DFT results

According to r2SCAN+rVV10, one Kr atom in amorphous-phase HfAl<sub>2</sub>O<sub>5</sub> (at one cell's lowest site, centred 2.19 Å from the nearest atom of the undisturbed glass, closest contact Kr to O 2.75 Å, at rest) (remark: a learned potential made the glass) has a Bader charge of Kr of 0.00 e, a largest displacement of an atom of the glass of 0.58 Å and a strain energy of the glass of 0.69 eV.
At the r2SCAN+rVV10 level, one Kr atom in amorphous-phase Nb<sub>2</sub>O<sub>5</sub> (at one cell's lowest site, centred 2.6 Å from the nearest atom of the undisturbed glass, closest contact Kr to O 2.81 Å, at rest) (remark: a learned potential made the glass) shows a Bader charge of Kr of 0.02 e, a largest displacement of an atom of the glass of 0.25 Å and a strain energy of the glass of 0.24 eV.
At the r2SCAN+rVV10 level, one Kr atom in amorphous-phase Ta<sub>2</sub>O<sub>5</sub> (at one cell's lowest site, centred 2.81 Å from the nearest atom of the undisturbed glass, closest contact Kr to O 2.96 Å, at rest) (remark: a learned potential made the glass) shows a Bader charge of Kr of 0.04 e, a largest displacement of an atom of the glass of 0.28 Å and a strain energy of the glass of 0.17 eV.
According to r2SCAN+rVV10, one Kr atom in amorphous GeS2 (at one cell's lowest site, centred 3.19 Å from the nearest atom of the undisturbed glass, closest contact Kr to Ge 3.41 Å, at rest) (remark: a learned potential made the glass) has a Bader charge of Kr of -0.01 e, a largest displacement of an atom of the glass of 0.25 Å and a strain energy of the glass of 0.05 eV.
At the r2SCAN+rVV10 level, one Kr atom in amorphous LaAlO3 (at one cell's bottleneck, centred 1.81 Å from the nearest atom of the undisturbed glass, closest contact Kr to O 2.56 Å, at the transition state) (remark: a learned potential made the glass; bonds of the glass change; what the saddle joins is unconfirmed; the barrier is only a lower bound for its path; a lower path may be missing) shows a Bader charge of Kr of -0.02 e, a largest displacement of an atom of the glass of 2.07 Å, a strain energy of the glass of 1.99 eV and a strain energy that stays once the gas is removed of 0.15 eV.